1. CrPt₈ (space group I4/mmm, no. 139): r²SCAN site-projected magnetic moment of Cr 2.92 μB
2. TiTa₆Sn (space group Amm2, no. 38): r²SCAN site-projected magnetic moment of Ti 0.17 μB
3. BaMnV₂O₈ (space group P-3, no. 147): r2SCAN+U site-projected magnetic moment of Mn 2.55 μB
4. YbCu₂Mo₃O₁₂ (space group P2₁/m, no. 11): r2SCAN+U site-projected magnetic moment of Yb 0.75 μB, site-projected magnetic moment of Cu 0.48 μB
5. La₂Ni₃RhGe₄ (space group P-4m2, no. 115): r²SCAN site-projected magnetic moment of Rh 0.20 μB
6. beta-Mn₃Al₉Si: r²SCAN site-projected magnetic moment of Mn 1.94 μB, site-projected magnetic moment of Si -0.06 μB
7. TlIn₂PuI₆ (space group R3, no. 146): r2SCAN+rVV10 site-projected magnetic moment of Pu 4.94 μB
8. Sr2MnGaTe5 (space group Cmc21): r2SCAN+rVV10 site-projected magnetic moment of Mn 4.16 μB
9. cotunnite-type EuCl₂: r2SCAN+rVV10 site-projected magnetic moment of Eu 6.87 μB
10. V₅Cr₆Al (space group Immm, no. 71): r²SCAN site-projected magnetic moment of Al -0.04 μB
11. GaCrV₂O₆ (space group R3, no. 146): r2SCAN+U site-projected magnetic moment of Cr -2.36 μB
12. AgCrCl₆ (space group C2/m, no. 12): r2SCAN+U+rVV10 site-projected magnetic moment of Ag -0.13 μB, site-projected magnetic moment of Cr 2.64 μB
13. RhPd₁₄Sb (space group Amm2, no. 38): r²SCAN site-projected magnetic moment of Rh 0.86 μB
14. Li₄Co₃Mn(PO₄)₄ (space group Pm, no. 6): r2SCAN+U site-projected magnetic moment of Mn 4.22 μB
15. Na3Mn2Cl8 (space group C2/m): r2SCAN+U+rVV10 site-projected magnetic moment of Mn 4.15 μB
16. MgMnO₄ (space group C222₁, no. 20): r2SCAN+U site-projected magnetic moment of Mn 0.96 μB